{"formula": "AgAu₂TeSe₃I", "sg": "Cm", "xc": "PET-OMAD-S (machine-learned potential)", "remark": "without LO-TO splitting", "top zone-centre optical mode [cm⁻¹]": 216}
{"formula": "inverse Heusler Mn₂RuSn", "xc": "PET-OMat-S (machine-learned potential)", "remark": "without LO-TO splitting", "top zone-centre optical mode [cm⁻¹]": 221}
{"formula": "Mg₂YAs₂", "sg": "P-3m1", "xc": "r2SCAN", "remark": "without LO-TO splitting", "top zone-centre optical mode [cm⁻¹]": 289}
{"formula": "HfZrMoIr", "sg": "P4mm", "xc": "MACE-MPA-0 (machine-learned potential)", "remark": "without LO-TO splitting", "top zone-centre optical mode [cm⁻¹]": 176}
{"formula": "V₄Se₃S₅", "sg": "Cm", "xc": "rVV10", "remark": "without LO-TO splitting", "top zone-centre optical mode [cm⁻¹]": 375}
{"formula": "Zr₃Co", "sg": "Cmcm", "xc": "EAM (force field)", "remark": "doubtful: it relaxed to a cell whose proportions differ from the given one's by over 8%; without LO-TO splitting", "top zone-centre optical mode [cm⁻¹]": 237}
{"formula": "TiGeO₄", "sg": "I-4m2", "case": "-2.4% (110) biaxial strain", "xc": "rigid-ion Morse (force field)", "remark": "without LO-TO splitting", "top zone-centre optical mode [cm⁻¹]": 858}
{"formula": "SnSc₄Te₇", "sg": "P-3m1", "xc": "rVV10", "remark": "without LO-TO splitting", "top zone-centre optical mode [cm⁻¹]": 232}
{"formula": "Ti2Pd2GeSi", "sg": "R3m", "xc": "PBEsol", "remark": "without LO-TO splitting", "top zone-centre optical mode [cm⁻¹]": 311}
{"formula": "TaNbCu3Al3", "sg": "P4mm", "case": "+3% biaxial strain in the (001) plane, other dimensions held", "xc": "HSE06", "remark": "without LO-TO splitting", "top zone-centre optical mode [cm⁻¹]": 301}
{"formula": "ZrNiCuSi₂", "sg": "I-4m2", "case": "-2.4% uniaxial strain parallel to [100]", "xc": "PBEsol", "remark": "without LO-TO splitting", "top zone-centre optical mode [cm⁻¹]": 515}
{"formula": "ZrSn₂O₆", "sg": "P-31m", "case": "constrained to the ZrGe₂O₆ lattice", "xc": "rigid-ion Morse (force field)", "remark": "without LO-TO splitting", "top zone-centre optical mode [cm⁻¹]": 1039}
{"formula": "Lu2MnCo2", "sg": "Immm", "xc": "r2SCAN", "remark": "doubtful; without LO-TO splitting", "top zone-centre optical mode [cm⁻¹]": 202}
{"formula": "YIn₂GaN₄", "sg": "P-42m", "case": "constrained to the YScIn₂N₄ lattice", "xc": "PBEsol", "remark": "without LO-TO splitting", "top zone-centre optical mode [cm⁻¹]": 583}
{"formula": "WGe2", "sg": "I4/mmm", "xc": "optB88-vdW", "remark": "without LO-TO splitting", "top zone-centre optical mode [cm⁻¹]": 250}
{"formula": "TaCuZn2", "sg": "P4/mmm", "xc": "PBEsol", "remark": "without LO-TO splitting", "top zone-centre optical mode [cm⁻¹]": 228}
{"formula": "SnCu", "sg": "P6/mmm", "xc": "PBEsol", "remark": "without LO-TO splitting", "top zone-centre optical mode [cm⁻¹]": 201}
{"formula": "Ta₂NbTi₃C₃", "sg": "P3m1", "xc": "PBEsol", "remark": "without LO-TO splitting", "top zone-centre optical mode [cm⁻¹]": 645}
{"formula": "InGaB₂As₄", "sg": "Amm2", "xc": "r2SCAN", "remark": "without LO-TO splitting", "top zone-centre optical mode [cm⁻¹]": 602}
{"formula": "Ba₃SnO₄", "sg": "I4/mmm", "xc": "HISS", "remark": "without LO-TO splitting", "top zone-centre optical mode [cm⁻¹]": 543}
{"formula": "Mo₂CSi", "sg": "Pmm2", "xc": "PBEsol", "remark": "without LO-TO splitting", "top zone-centre optical mode [cm⁻¹]": 565}
{"formula": "Cs₄AuCuAs₂", "sg": "C2/m", "case": "P = 8 GPa", "xc": "r2SCAN", "remark": "without LO-TO splitting", "top zone-centre optical mode [cm⁻¹]": 304}
{"formula": "NbNiCuAl", "sg": "F-43m", "case": "on the lattice of ZrNiCuAl", "xc": "PBEsol", "remark": "doubtful: differences from other cells or methods may come from unequal k-meshes, smearings or other settings; without LO-TO splitting", "top zone-centre optical mode [cm⁻¹]": 254}
{"formula": "ZrP₂", "sg": "P6/mmm", "xc": "CHGNet 0.3.0 (machine-learned potential)", "remark": "without LO-TO splitting", "top zone-centre optical mode [cm⁻¹]": 173}